With TASK, we obtain for N_O point defect close to the interface of amorphous Al2O3 on amorphous InGaZnO4 (in the amorphous InGaZnO4, 6.5 Å away from interface 1) (remark: one site in one model; a metastable level in HSE06; the glass itself may hold the carrier; includes a wider rearrangement of the stack; the same calculation in HSE06 missed its lab check) an E(+4/+3) − EV, with EV of amorphous InGaZnO4 of 0.06 eV.